Relaxed structures from a DFT study of an As vacancy near the interface of Al2O3 on As-terminated GaAs(001)

They can include metastable forms and reference structures, such as a clean host or a free molecule. Learned potentials proposed many of the starting structures, and made any amorphous part.

A periodic cell (Al56As55Ga48H4O78, charge -2, net moment 1 μB), relaxed in r2SCAN:
241
Lattice="11.3358 0 0 0 11.3358 0 -0.0883 -0.3394 31.3893" pbc="T T T"
As 9.598 3.438 0.23
As 3.656 3.58 0.291
As 1.137 6.587 0.301
As 7.501 7.258 0.344
As 1.088 0.536 0.433
As 10.247 10.08 0.509
H 0.077 5.528 0.55
As 4.899 10.173 0.731
As 6.586 0.627 0.923
Ga 8.55 5.305 1.502
Ga 11.264 2.489 1.678
Ga 2.726 5.325 1.721
Ga 5.402 2.711 1.774
Ga 11.308 8.177 1.769
Ga 5.904 8.203 1.899
Ga 2.852 11.1 1.907
Ga 8.582 10.944 2.061
As 7.073 3.986 3.084
As 4.243 6.783 3.099
As 1.353 3.894 3.196
As 9.865 6.734 3.159
As 1.459 9.542 3.23
As 4.193 1.209 3.349
As 9.95 1.161 3.317
As 7.151 9.571 3.474
Ga 8.45 2.582 4.62
Ga 11.299 5.345 4.594
Ga 5.653 5.371 4.554
Ga 2.852 8.131 4.637
Ga 2.743 2.581 4.726
Ga 0.027 10.997 4.654
Ga 5.646 11.067 4.72
Ga 8.553 8.088 4.752
As 1.381 1.101 6.116
As 7.087 1.146 6.09
As 4.238 3.996 6.062
As 9.869 3.981 6.059
As 1.424 6.724 6.054
As 7.026 6.738 6.1
As 4.219 9.6 6.075
As 9.959 9.579 6.094
Ga 5.646 2.566 7.478
Ga 11.285 2.552 7.483
Ga 2.846 5.377 7.541
Ga 8.466 5.358 7.516
Ga 0.025 8.15 7.486
Ga 5.624 8.2 7.518
Ga 2.818 11.019 7.512
Ga 8.508 11.015 7.486
As 4.244 1.134 8.892
As 9.892 1.131 8.903
As 1.38 3.963 8.921
As 7.045 3.961 8.927
As 9.902 6.78 8.908
As 1.415 9.568 8.907
As 7.076 9.6 8.915
As 4.239 6.801 9.008
Ga 8.457 2.542 10.325
Ga 2.828 2.555 10.316
Ga -0.006 11.013 10.261
Ga 5.664 11.055 10.311
Ga 5.736 5.409 10.422
Ga 11.277 5.362 10.368
Ga 2.753 8.19 10.434
Ga 8.481 8.166 10.36
As 1.442 1.05 11.658
As 4.213 4.024 11.742
As 4.268 9.623 11.729
As 9.856 9.685 11.68
As 7.041 1.162 11.752
As 9.834 3.955 11.762
As 7.258 6.699 11.926
As 1.241 6.805 11.877
Ga 11.273 2.43 12.968
Ga 5.67 2.651 13.148
Ga 5.729 8.203 13.095
Ga 2.761 5.386 13.208
Ga 2.892 11.075 13.151
Ga 8.455 11.07 13.156
Ga 11.066 8.282 13.279
Ga 8.746 5.276 13.648
As 1.313 3.78 14.404
As 1.389 9.632 14.433
As 9.934 1.132 14.534
As 4.278 1.249 14.539
As 4.282 6.854 14.537
As 7.12 9.538 14.566
As 6.957 3.916 14.796
Ga 9.319 8.346 15.238
Ga 10.792 4.998 15.528
Ga 2.731 8.207 15.875
Ga 0.128 11.074 15.938
Ga 5.69 11.09 15.908
Ga 2.745 2.573 16.031
Ga 8.48 2.423 16.099
Ga 5.423 5.395 16.18
As 1.573 6.176 16.805
As 9.633 9.979 17.033
As 3.693 10.188 17.132
As 1.883 0.645 17.429
As 10.086 3.643 17.433
As 3.422 4.538 17.43
As 7.08 6.752 17.45
As 7.085 0.921 17.569
H 6.017 2.015 17.805
H 1.092 6.496 18.209
Al 8.617 5.22 18.547
Al 10.063 9.784 19.332
Al 4.254 10.223 19.47
O 9.713 6.08 19.644
Al 6.397 7.322 19.66
O 10.906 8.282 19.927
O 5.068 8.694 19.99
O 5.304 0.258 20.078
O 8.184 4.296 20.131
O 8.463 10.114 20.075
Al 7.291 0.086 20.216
O 2.73 1.962 20.25
O 2.241 7.443 20.172
O 2.589 10.261 20.152
Al 1.201 9.031 20.343
O 0.076 10.607 20.347
Al 1.489 0.529 20.355
O 5.468 3.221 20.407
O 5.121 6.219 20.458
O 8.248 1.572 20.557
Al 4.443 1.759 20.561
O 0.257 1.92 20.59
O 0.352 4.598 20.574
Al 1.551 5.874 20.732
Al 3.943 7.521 20.67
Al 7.237 3.039 20.799
O 2.837 4.64 20.808
O 7.729 7.719 20.758
Al 1.53 3.233 20.903
Al 9.876 4.723 20.863
Al 9.575 7.385 20.862
Al 4.585 4.669 21.13
Al 9.979 1.621 21.267
Al 7.868 9.193 21.826
O 9.701 3.237 22.046
O 9.725 6.022 22.117
O 9.597 8.843 22.116
O 1.066 9.015 22.123
O 7.202 10.872 22.068
O 1.797 0.569 22.244
O 4.401 1.683 22.334
Al 10.923 10.055 22.336
O 10.136 0.332 22.447
O 3.755 7.696 22.409
O 1.341 6.336 22.455
O 7.006 2.91 22.582
O 1.474 3.407 22.859
O 4.834 4.506 22.854
O 4.166 10.217 22.946
Al 3.422 0.361 23.007
Al 2.065 7.881 22.988
O 6.68 8.484 23.151
Al 4.937 8.766 23.244
Al 5.442 2.607 23.433
Al 8.575 3.046 23.401
Al 1.358 1.752 23.514
Al 1.324 5.034 23.649
Al 7.487 0.188 23.703
Al 9.536 5.932 23.834
O 8.632 1.504 24.17
O 11.159 10.23 24.154
O 5.999 0.915 24.332
O 8.518 4.5 24.357
O 8.759 7.368 24.444
Al 10.025 0.337 24.465
O 2.742 1.108 24.477
O -0.033 1.673 24.516
O 8.622 10.376 24.53
Al 4.6 5.044 24.595
O 11.115 5.404 24.559
O 2.739 5.572 24.588
O 2.045 8.446 24.646
Al 6.737 7.641 24.808
O 4.912 8.197 24.918
O 4.97 3.309 24.95
O 6.306 5.908 25.018
Al 9.115 8.866 25.334
Al 0.758 9.473 25.384
Al 7.542 4.886 25.841
Al 3.467 8.975 25.787
O 4.235 10.566 25.931
Al 5.587 0.35 25.968
Al 2.833 0.525 26.177
Al -0.053 1.937 26.273
Al 10.83 5.068 26.345
O 7.565 8.483 26.252
O 10.713 8.737 26.305
Al 2.702 6.001 26.396
O 1.894 10.319 26.356
O 10.287 0.474 26.488
O 4.149 5.037 26.469
O 9.041 5.614 26.636
Al 4.749 3.384 26.73
O 10.597 3.43 26.664
O 4.434 1.501 26.802
O 1.642 1.825 26.806
O 6.964 0.043 26.895
O 6.586 3.832 26.954
O 1.079 5.599 26.969
O 3.136 7.665 26.957
Al 7.702 8.359 27.983
Al 11.095 8.715 28.137
Al 10.277 0.327 28.278
O 3.831 3.166 28.395
Al 8.861 5.605 28.419
O 7.439 6.694 28.508
Al 6.911 0.128 28.613
Al 1.571 2.304 28.555
O 9.377 8.616 28.616
Al 4.419 1.406 28.716
Al 6.817 3.553 28.734
O 1.01 7.616 28.683
O 0.191 10.379 28.686
O 11.079 1.829 28.762
Al 2.94 7.702 28.762
O 8.493 3.97 28.922
O 10.53 5.44 28.872
Al 1.013 5.72 28.919
O 5.111 -0.234 28.978
O 2.632 0.905 29.007
O 6.234 1.912 28.957
O 2.884 5.876 29.026
O 8.74 -0.017 29.094
O 1.055 3.864 29.199
O 7.024 9.492 29.182
O 4.824 7.757 29.293
Al 10.51 3.559 29.405
O 5.67 4.845 29.376
O 2.944 9.426 29.376
Al 3.908 4.485 29.615
Al 1.765 10.762 29.6
Al 4.79 9.53 29.72
Al 6.102 6.543 29.759
Al 8.705 9.698 29.992
H 6.879 0.462 30.857

A periodic cell (Al56As55Ga48H4O78, charge -2, net moment 1 μB), relaxed in r2SCAN:
241
Lattice="11.3358 0 0 0 11.3358 0 -0.0883 -0.3394 31.3893" pbc="T T T"
As 9.656 3.451 0.067
As 3.665 3.55 0.273
As 1.113 6.542 0.267
As 7.503 7.228 0.322
As 1.096 0.507 0.418
H 0.054 5.482 0.517
As 10.262 10.05 0.504
As 4.904 10.147 0.728
As 6.592 0.598 0.917
Ga 8.571 5.247 1.429
Ga 11.247 2.478 1.597
Ga 2.712 5.289 1.701
Ga 5.406 2.676 1.772
Ga 11.312 8.131 1.759
Ga 5.908 8.169 1.889
Ga 2.853 11.067 1.902
Ga 8.588 10.912 2.056
As 7.092 3.955 3.053
As 4.241 6.746 3.079
As 9.862 6.68 3.135
As 1.339 3.851 3.169
As 1.464 9.502 3.218
As 9.959 1.149 3.281
As 4.194 1.174 3.344
As 7.154 9.536 3.466
Ga 5.663 5.335 4.533
Ga 8.457 2.549 4.608
Ga 11.29 5.291 4.585
Ga 2.858 8.091 4.632
Ga 0.027 10.968 4.631
Ga 2.737 2.548 4.714
Ga 8.571 8.054 4.737
Ga 5.65 11.032 4.723
As 4.242 3.96 6.047
As 1.403 6.691 6.035
As 1.385 1.053 6.106
As 7.096 1.116 6.086
As 9.887 3.908 6.077
As 7.057 6.687 6.077
As 4.229 9.556 6.077
As 9.957 9.564 6.093
Ga 11.284 2.447 7.524
Ga 5.653 2.533 7.477
Ga 2.814 5.329 7.509
Ga 8.49 5.311 7.516
Ga 0.014 8.12 7.487
Ga 5.675 8.157 7.492
Ga 2.814 10.974 7.515
Ga 8.519 11.011 7.515
As 4.253 1.086 8.886
As 1.371 3.893 8.915
As 7.082 3.904 8.93
As 9.911 6.736 8.923
As 4.243 6.762 8.915
As 1.386 9.546 8.92
As 7.108 9.569 8.921
As 9.9 1.056 9.026
Ga 2.805 2.472 10.31
Ga 5.686 5.354 10.321
Ga 2.811 8.167 10.339
Ga 5.696 11.031 10.311
Ga 8.502 2.571 10.437
Ga 11.278 5.287 10.382
Ga 8.517 8.151 10.387
Ga 11.29 10.857 10.434
As 1.367 1.052 11.716
As 4.285 3.901 11.674
As 1.438 6.686 11.729
As 4.204 9.662 11.69
As 7.13 1.051 11.791
As 7.066 6.763 11.794
As 9.768 4.104 11.933
As 9.956 9.356 11.96
Ga 11.228 2.496 13.043
Ga 5.706 2.551 13.116
Ga 2.882 5.28 13.11
Ga 5.629 8.267 13.062
Ga 8.535 10.927 13.239
Ga 2.816 11.039 13.173
Ga 0.016 7.668 13.503
Ga 8.345 5.744 13.717
As 1.371 3.843 14.391
As 4.227 1.245 14.521
As 4.296 6.81 14.511
As 1.401 9.471 14.464
As 9.963 1.076 14.582
As 6.982 9.575 14.604
As 6.97 3.897 14.729
Ga 11.23 5.586 15.364
Ga 8.409 7.806 15.708
Ga 5.663 -0.143 15.924
Ga 2.864 8.217 15.942
Ga 0.068 10.877 15.921
Ga 8.595 2.538 16.045
Ga 2.709 2.555 16.019
Ga 5.401 5.268 16.078
As 1.853 6.16 16.954
As 9.61 9.658 16.97
As 10.2 4.036 17.1
As 3.713 10.244 17.17
As 1.806 0.595 17.404
As 7.151 1.024 17.543
As 3.57 4.402 17.48
As 6.951 6.666 17.505
H 6.109 2.128 17.812
H 1.211 6.352 18.32
Al 8.695 5.27 18.512
Al 10.047 9.761 19.301
Al 4.248 10.274 19.501
O 9.691 6.132 19.687
Al 6.379 7.404 19.705
O 8.245 4.262 20.038
O 10.908 8.298 19.989
O 5.065 8.746 20.03
O 5.318 0.306 20.07
O 8.459 10.133 20.064
Al 7.303 0.118 20.201
O 2.722 2.004 20.237
O 2.231 7.498 20.213
O 2.586 10.313 20.182
Al 1.466 0.575 20.32
O 0.06 10.64 20.306
O 5.473 3.261 20.392
Al 1.19 9.085 20.369
O 8.265 1.592 20.547
Al 4.439 1.803 20.545
O 0.239 1.971 20.545
O 5.116 6.268 20.459
O 0.337 4.637 20.583
Al 1.525 5.924 20.748
Al 3.931 7.564 20.697
Al 7.249 3.061 20.758
O 2.821 4.693 20.807
O 7.726 7.756 20.784
Al 1.519 3.271 20.909
Al 9.871 4.758 20.883
Al 9.577 7.421 20.921
Al 4.575 4.703 21.11
Al 9.982 1.656 21.257
Al 7.863 9.238 21.843
O 9.694 3.268 22.042
O 7.213 10.915 22.065
O 1.747 0.637 22.236
O 9.711 6.039 22.159
O 9.589 8.894 22.154
O 1.06 9.076 22.15
O 4.384 1.712 22.317
O 3.744 7.729 22.433
Al 10.916 10.112 22.367
O 10.156 0.396 22.461
O 7.004 2.926 22.546
O 1.3 6.375 22.48
O 4.836 4.53 22.829
O 1.447 3.444 22.864
O 4.138 10.263 22.932
Al 3.375 0.402 22.978
Al 2.048 7.916 23.002
O 6.665 8.537 23.157
Al 4.92 8.822 23.255
Al 5.439 2.625 23.408
Al 8.56 3.064 23.384
Al 1.313 1.794 23.543
Al 7.5 0.22 23.704
Al 1.291 5.064 23.678
Al 9.525 5.933 23.887
O 8.627 1.541 24.184
O 11.182 10.319 24.178
O 6.008 0.946 24.324
O 8.48 4.505 24.349
O 8.744 7.393 24.443
Al 10.029 0.4 24.529
O 2.716 1.129 24.466
O 8.636 10.413 24.538
O -0.057 1.786 24.597
Al 4.587 5.062 24.566
O 11.089 5.378 24.634
O 2.743 5.608 24.564
O 2.033 8.475 24.661
Al 6.718 7.673 24.805
O 4.949 3.327 24.922
O 4.904 8.245 24.924
O 6.276 5.938 24.995
Al 9.102 8.889 25.331
Al 0.757 9.514 25.396
Al 7.493 4.898 25.818
Al 3.46 9.018 25.799
O 4.241 10.607 25.923
Al 5.601 0.38 25.962
Al 2.842 0.559 26.166
O 7.55 8.518 26.244
O 10.709 8.755 26.294
Al -0.046 1.979 26.386
Al 2.721 6.039 26.366
O 1.908 10.347 26.366
O 10.284 0.499 26.497
O 4.144 5.05 26.454
Al 10.814 5.124 26.481
O 8.977 5.629 26.593
Al 4.725 3.396 26.705
O 4.452 1.531 26.8
O 1.687 1.886 26.784
O 6.976 0.071 26.896
O 10.591 3.468 26.925
O 6.555 3.833 26.932
O 1.13 5.615 26.949
O 3.155 7.69 26.956
Al 7.686 8.388 27.973
Al 11.093 8.695 28.133
Al 10.307 0.296 28.284
O 3.751 3.163 28.395
Al 8.823 5.659 28.378
Al 1.711 2.361 28.538
O 7.401 6.725 28.48
Al 6.928 0.136 28.616
O 10.542 5.516 28.643
O 9.37 8.606 28.604
Al 4.436 1.405 28.717
O 11.179 1.772 28.695
Al 6.812 3.571 28.71
O 1.03 7.625 28.676
O 0.201 10.349 28.677
Al 2.958 7.715 28.759
O 8.482 4.018 28.862
Al 1.039 5.743 28.91
O 5.131 -0.227 28.974
O 2.664 0.889 28.982
O 6.231 1.934 28.954
O 2.904 5.895 29.048
O 8.763 -0.018 29.092
Al 10.524 3.531 29.093
O 1.05 3.892 29.126
O 7.034 9.514 29.183
O 5.655 4.848 29.345
O 4.832 7.774 29.281
O 2.957 9.436 29.367
Al 3.903 4.49 29.623
Al 1.773 10.766 29.582
Al 6.088 6.548 29.747
Al 4.794 9.542 29.72
Al 8.714 9.692 29.995
H 6.884 0.438 30.85

A periodic cell (Al56As55Ga48H4O78, charge -1), relaxed in r2SCAN:
241
Lattice="11.3358 0 0 0 11.3358 0 -0.0883 -0.3394 31.3893" pbc="T T T"
As 9.576 3.455 0.219
As 3.637 3.558 0.282
As 1.159 6.578 0.311
As 7.519 7.317 0.343
As 0.861 0.411 0.4
H 0.089 5.52 0.525
As 10.305 10.033 0.564
As 4.841 10.164 0.743
As 6.552 0.602 0.935
Ga 8.545 5.324 1.508
Ga 11.174 2.516 1.74
Ga 2.715 5.29 1.736
Ga 5.368 2.696 1.787
Ga 0.036 8.083 1.863
Ga 5.88 8.194 1.911
Ga 2.747 11.031 1.921
Ga 8.564 10.952 2.105
As 7.053 3.978 3.076
As 4.235 6.753 3.105
As 1.334 3.87 3.214
As 9.842 6.704 3.194
As 4.12 1.177 3.324
As 1.434 9.503 3.301
As 9.925 1.147 3.363
As 7.133 9.552 3.485
Ga 8.407 2.579 4.65
Ga 5.639 5.344 4.574
Ga 11.27 5.296 4.634
Ga 2.862 8.084 4.679
Ga -0.005 10.97 4.713
Ga 5.603 11.05 4.721
Ga 2.715 2.549 4.751
Ga 8.538 8.076 4.783
As 1.368 1.062 6.144
As 7.048 1.127 6.096
As 9.861 3.914 6.105
As 4.217 3.965 6.071
As 1.385 6.697 6.064
As 7.034 6.694 6.105
As 4.216 9.567 6.098
As 9.922 9.568 6.14
Ga 5.625 2.542 7.505
Ga 2.791 5.33 7.539
Ga 8.469 5.32 7.545
Ga -0.006 8.122 7.522
Ga 5.656 8.166 7.52
Ga 2.797 10.977 7.545
Ga 8.48 11.027 7.541
Ga 11.26 2.454 7.558
As 4.234 1.09 8.905
As 1.348 3.898 8.936
As 7.062 3.909 8.945
As 9.892 6.738 8.944
As 4.221 6.767 8.929
As 1.369 9.55 8.938
As 7.084 9.575 8.941
As 9.872 1.063 9.042
Ga 2.785 2.474 10.329
Ga 5.668 5.36 10.333
Ga 5.676 11.036 10.332
Ga 11.259 5.291 10.405
Ga 2.791 8.169 10.359
Ga 8.498 8.157 10.405
Ga 11.267 10.858 10.45
Ga 8.481 2.578 10.457
As 1.348 1.052 11.723
As 4.27 3.904 11.677
As 1.422 6.688 11.741
As 4.185 9.664 11.7
As 7.115 1.052 11.799
As 7.047 6.765 11.8
As 9.749 4.109 11.945
As 9.943 9.354 11.967
Ga 11.211 2.498 13.048
Ga 5.691 2.554 13.119
Ga 2.87 5.282 13.115
Ga 5.611 8.266 13.067
Ga 8.523 10.925 13.241
Ga 2.798 11.039 13.182
Ga 0.002 7.66 13.52
Ga 8.33 5.749 13.725
As 1.364 3.84 14.387
As 4.215 1.246 14.518
As 4.281 6.808 14.512
As 1.388 9.467 14.467
As 9.952 1.072 14.576
As 6.971 9.572 14.599
As 6.959 3.895 14.725
Ga 11.226 5.576 15.366
Ga 8.402 7.804 15.7
Ga 5.658 -0.141 15.914
Ga 2.853 8.216 15.946
Ga 0.056 10.875 15.917
Ga 8.582 2.53 16.034
Ga 2.699 2.552 16.017
Ga 5.389 5.261 16.07
As 1.844 6.154 16.954
As 9.584 9.668 16.952
As 10.198 4.017 17.081
As 3.711 10.244 17.152
As 1.8 0.589 17.397
As 7.15 1.019 17.532
As 3.561 4.397 17.474
As 6.95 6.653 17.479
H 6.11 2.124 17.809
H 1.192 6.326 18.321
Al 8.695 5.258 18.481
Al 10.062 9.763 19.275
Al 4.269 10.272 19.476
O 9.706 6.126 19.637
Al 6.393 7.4 19.676
O 10.928 8.294 19.948
O 8.26 4.257 20.013
O 5.087 8.743 20
O 5.333 0.303 20.055
O 8.481 10.137 20.051
Al 7.315 0.114 20.189
O 2.745 2.002 20.209
O 2.261 7.5 20.169
O 2.608 10.304 20.152
Al 1.493 0.564 20.29
Al 1.215 9.076 20.328
O 0.079 10.631 20.288
O 5.492 3.265 20.384
O 5.139 6.264 20.443
O 8.274 1.59 20.542
Al 4.46 1.804 20.527
O 0.262 1.959 20.54
O 0.357 4.632 20.542
Al 7.266 3.064 20.749
Al 1.55 5.922 20.685
Al 3.954 7.562 20.668
O 7.74 7.755 20.749
O 2.844 4.69 20.773
Al 9.889 4.752 20.838
Al 1.542 3.27 20.863
Al 9.589 7.417 20.867
Al 4.593 4.705 21.102
Al 9.997 1.65 21.241
Al 7.881 9.227 21.821
O 9.713 3.269 22.021
O 7.217 10.901 22.049
O 9.714 6.038 22.102
O 9.605 8.87 22.12
O 1.084 9.064 22.11
O 1.804 0.611 22.199
O 4.416 1.712 22.303
Al 10.933 10.084 22.311
O 10.16 0.364 22.424
O 1.339 6.373 22.421
O 3.771 7.722 22.406
O 7.022 2.949 22.541
O 1.485 3.44 22.818
O 4.839 4.531 22.83
O 4.177 10.246 22.938
Al 3.426 0.389 22.96
Al 2.074 7.912 22.961
O 6.694 8.514 23.148
Al 4.951 8.797 23.239
Al 5.458 2.638 23.399
Al 8.584 3.074 23.371
Al 1.371 1.784 23.47
Al 1.329 5.064 23.605
Al 7.501 0.217 23.682
Al 9.535 5.95 23.82
O 8.647 1.534 24.142
O 11.174 10.265 24.133
O 6.02 0.944 24.32
O 8.523 4.517 24.348
Al 10.043 0.371 24.431
O 2.75 1.132 24.442
O 8.762 7.386 24.439
O -0.013 1.713 24.484
O 11.122 5.421 24.533
O 8.637 10.408 24.515
Al 4.608 5.062 24.571
O 2.744 5.594 24.555
O 2.056 8.46 24.627
Al 6.747 7.664 24.804
O 4.996 3.331 24.93
O 4.926 8.221 24.913
O 6.311 5.929 25.015
Al 9.125 8.893 25.31
Al 0.773 9.497 25.351
Al 7.543 4.899 25.832
Al 3.477 8.996 25.771
O 4.253 10.589 25.912
Al 5.608 0.371 25.954
Al 2.854 0.539 26.134
Al -0.014 1.965 26.235
Al 10.84 5.081 26.312
O 7.587 8.509 26.254
O 10.729 8.756 26.274
O 1.914 10.331 26.336
O 4.135 5.043 26.449
Al 2.701 6.024 26.351
O 10.312 0.514 26.46
O 9.053 5.618 26.629
Al 4.752 3.398 26.711
O 10.637 3.447 26.669
O 4.445 1.515 26.797
O 1.67 1.824 26.802
O 6.974 0.062 26.903
O 1.085 5.622 26.948
O 3.144 7.678 26.939
O 6.582 3.856 26.96
Al 7.734 8.387 27.985
Al 11.122 8.723 28.089
Al 10.307 0.373 28.238
O 3.829 3.173 28.392
Al 8.875 5.61 28.409
Al 1.601 2.328 28.545
O 7.464 6.72 28.507
Al 6.925 0.138 28.62
O 9.42 8.629 28.612
O 0.192 10.392 28.642
Al 4.426 1.411 28.715
Al 6.816 3.568 28.737
O 1.021 7.625 28.666
Al 2.948 7.708 28.739
O 11.113 1.85 28.772
O 8.493 3.984 28.923
O 10.541 5.45 28.884
Al 1.024 5.732 28.885
O 5.119 -0.235 28.979
O 6.235 1.922 28.968
O 2.893 5.894 29.036
O 8.789 0.036 29.086
O 2.628 0.921 29.064
O 1.079 3.887 29.193
O 7.112 9.537 29.203
O 4.84 7.791 29.281
Al 10.538 3.574 29.401
O 5.672 4.871 29.395
O 2.927 9.434 29.361
Al 3.906 4.493 29.614
Al 1.741 10.76 29.567
Al 6.121 6.575 29.745
Al 4.743 9.551 29.734
Al 8.804 9.759 29.94
H 6.84 0.423 30.865

A periodic cell (Al56As55Ga48H4O78, charge -1), relaxed in r2SCAN:
241
Lattice="11.3358 0 0 0 11.3358 0 -0.0883 -0.3394 31.3893" pbc="T T T"
As 9.575 3.469 0.223
As 3.63 3.572 0.29
As 1.156 6.598 0.313
As 7.522 7.336 0.342
As 0.86 0.428 0.397
H 0.088 5.54 0.536
As 10.305 10.053 0.569
As 4.84 10.181 0.746
As 6.551 0.621 0.933
Ga 8.549 5.345 1.504
Ga 11.177 2.542 1.739
Ga 2.717 5.317 1.733
Ga 5.368 2.717 1.783
Ga 0.033 8.113 1.857
Ga 5.883 8.216 1.909
Ga 2.745 11.055 1.917
Ga 8.564 10.977 2.102
As 7.05 4.007 3.069
As 4.234 6.782 3.101
As 1.333 3.9 3.211
As 9.84 6.735 3.186
As 4.118 1.204 3.318
As 1.43 9.531 3.298
As 9.923 1.175 3.358
As 7.134 9.579 3.481
Ga 8.405 2.61 4.637
Ga 11.279 5.343 4.621
Ga 5.637 5.374 4.567
Ga 2.717 2.582 4.742
Ga 2.86 8.117 4.67
Ga -0.005 11.006 4.705
Ga 5.602 11.078 4.708
Ga 8.527 8.095 4.777
As 1.363 1.109 6.137
As 7.044 1.156 6.082
As 4.216 3.999 6.063
As 9.844 3.984 6.072
As 1.407 6.724 6.066
As 7.003 6.74 6.111
As 4.207 9.606 6.084
As 9.928 9.582 6.116
Ga 5.62 2.574 7.49
Ga 11.261 2.557 7.504
Ga 8.446 5.365 7.533
Ga 0.007 8.153 7.504
Ga 5.607 8.203 7.536
Ga 2.801 11.021 7.529
Ga 8.472 11.026 7.495
Ga 2.828 5.376 7.556
As 4.226 1.138 8.899
As 9.863 1.134 8.907
As 1.361 3.967 8.93
As 7.024 3.964 8.931
As 9.884 6.782 8.917
As 1.398 9.569 8.914
As 7.054 9.606 8.923
As 4.219 6.803 9.014
Ga 8.436 2.548 10.335
Ga 2.809 2.558 10.326
Ga -0.029 11.015 10.267
Ga 5.644 11.059 10.323
Ga 5.719 5.414 10.431
Ga 11.26 5.366 10.382
Ga 2.733 8.19 10.447
Ga 8.463 8.171 10.37
As 1.423 1.05 11.659
As 4.197 4.027 11.743
As 4.252 9.624 11.733
As 9.841 9.685 11.685
As 7.024 1.165 11.757
As 9.816 3.958 11.766
As 7.245 6.699 11.928
As 1.223 6.808 11.887
Ga 11.257 2.431 12.969
Ga 5.714 8.202 13.098
Ga 5.655 2.655 13.152
Ga 2.748 5.388 13.213
Ga 2.874 11.075 13.155
Ga 8.442 11.073 13.16
Ga 11.041 8.28 13.294
Ga 8.742 5.277 13.665
As 1.306 3.776 14.401
As 1.375 9.629 14.432
As 9.923 1.131 14.534
As 4.264 1.25 14.537
As 4.271 6.854 14.538
As 7.107 9.54 14.563
As 6.946 3.916 14.797
Ga 9.293 8.342 15.252
Ga 10.793 4.988 15.533
Ga 2.719 8.207 15.875
Ga 0.118 11.073 15.936
Ga 5.679 11.092 15.905
Ga 2.736 2.573 16.033
Ga 8.471 2.422 16.098
Ga 5.417 5.397 16.181
As 1.562 6.177 16.804
As 9.622 9.982 17.032
As 3.686 10.186 17.126
As 1.876 0.641 17.427
As 10.084 3.632 17.431
As 3.412 4.542 17.428
As 7.087 6.752 17.436
As 7.078 0.919 17.563
H 6.012 2.012 17.805
H 1.074 6.492 18.207
Al 8.622 5.22 18.538
Al 10.072 9.782 19.326
Al 4.266 10.219 19.458
O 9.722 6.08 19.632
Al 6.413 7.323 19.65
O 10.92 8.281 19.919
O 5.083 8.692 19.98
O 5.315 0.251 20.072
O 8.192 4.299 20.124
O 8.475 10.113 20.074
O 2.602 10.261 20.143
Al 7.3 0.084 20.207
O 2.746 1.962 20.238
O 2.257 7.445 20.16
Al 1.502 0.528 20.335
Al 1.217 9.03 20.331
O 0.087 10.605 20.342
O 5.479 3.218 20.4
O 5.14 6.215 20.448
O 8.26 1.57 20.545
Al 4.457 1.755 20.551
O 0.272 1.92 20.577
O 0.365 4.598 20.56
Al 1.563 5.875 20.713
Al 3.96 7.515 20.656
Al 7.248 3.037 20.787
O 2.851 4.643 20.797
Al 9.888 4.723 20.848
O 7.744 7.719 20.751
Al 1.545 3.235 20.882
Al 9.588 7.384 20.851
Al 4.599 4.666 21.121
Al 9.992 1.622 21.25
Al 7.884 9.194 21.816
O 9.715 3.237 22.034
O 9.737 6.02 22.105
O 9.613 8.843 22.112
O 1.084 9.016 22.112
O 7.211 10.87 22.063
O 1.812 0.564 22.229
O 4.419 1.671 22.327
Al 10.94 10.058 22.315
O 10.149 0.336 22.437
O 1.354 6.338 22.439
O 3.775 7.689 22.397
O 7.018 2.902 22.572
O 1.493 3.406 22.839
O 4.846 4.494 22.847
Al 3.433 0.352 22.992
Al 2.084 7.88 22.969
O 4.168 10.203 22.973
O 6.7 8.481 23.15
Al 4.957 8.755 23.235
Al 5.456 2.6 23.424
Al 8.587 3.043 23.385
Al 1.377 1.752 23.488
Al 1.338 5.03 23.623
Al 7.502 0.188 23.694
Al 9.545 5.925 23.819
O 11.181 10.24 24.136
O 8.647 1.506 24.163
O 6.018 0.909 24.339
Al 10.044 0.343 24.434
O 8.532 4.492 24.353
O 8.768 7.357 24.443
O 2.755 1.106 24.465
O -0.012 1.685 24.495
O 11.128 5.392 24.543
O 8.642 10.38 24.523
Al 4.616 5.034 24.584
O 2.753 5.565 24.57
O 2.064 8.434 24.633
Al 6.755 7.634 24.805
O 4.994 3.301 24.949
O 4.932 8.186 24.913
O 6.318 5.901 25.02
Al 9.13 8.865 25.313
Al 0.779 9.471 25.355
Al 7.551 4.874 25.835
Al 3.489 8.965 25.769
O 4.254 10.558 25.937
Al 5.609 0.341 25.972
Al 2.853 0.511 26.154
Al -0.016 1.941 26.244
Al 10.844 5.059 26.319
O 7.591 8.484 26.256
O 10.733 8.732 26.278
O 1.908 10.309 26.347
Al 2.711 6.001 26.362
O 10.312 0.492 26.474
O 4.146 5.024 26.465
O 9.057 5.597 26.633
Al 4.758 3.375 26.725
O 10.643 3.425 26.687
O 4.446 1.49 26.812
O 1.667 1.801 26.819
O 6.978 0.036 26.916
O 3.152 7.657 26.946
O 6.59 3.834 26.968
O 1.091 5.6 26.954
Al 7.737 8.375 27.987
Al 11.125 8.709 28.091
Al 10.305 0.355 28.25
O 3.841 3.158 28.404
Al 8.877 5.598 28.411
O 7.467 6.708 28.512
Al 6.928 0.121 28.631
Al 1.592 2.309 28.557
O 9.423 8.616 28.617
Al 4.429 1.396 28.724
Al 6.822 3.553 28.744
O 1.024 7.61 28.666
Al 2.948 7.694 28.744
O 0.192 10.376 28.654
O 11.108 1.833 28.789
O 8.499 3.971 28.927
O 10.543 5.44 28.884
Al 1.026 5.717 28.884
O 5.121 -0.249 28.99
O 6.241 1.907 28.977
O 2.894 5.88 29.042
O 8.788 0.021 29.1
O 2.63 0.908 29.077
O 1.077 3.873 29.199
O 7.112 9.52 29.209
O 4.839 7.779 29.291
Al 10.534 3.563 29.398
O 5.68 4.86 29.406
O 2.926 9.42 29.37
Al 3.913 4.484 29.616
Al 1.742 10.747 29.574
Al 6.124 6.567 29.749
Al 4.741 9.539 29.74
Al 8.803 9.74 29.947
H 6.841 0.439 30.864
